DFT results

When a defect pair of nitrogen on the oxygen site and carbon on the oxygen site in ferroelectric orthorhombic hafnia (lowest-energy structure taken separately for each charge) is calculated with DD-r2SCAN (remark: not checked against measurements), the (1+/0) level relative to the valence band maximum is 3.85 eV, the pressure coefficient of the energy separation from the VBM up to the (+1/0) level is -11 meV/GPa and the d[EC − ε(+1/0)]/dP is 23 meV/GPa.

When iridium on the aluminum site in AlN (aluminum nitride) (net spin moment: 2 μB for charge 0, 3 μB for charge -1) is calculated with DFT-r2SCAN (remark: this method missed its lab check), the (0/1-) level relative to the valence band maximum is 2.67 eV and the (0/1-) level's depth below the conduction band minimum is 2.23 eV.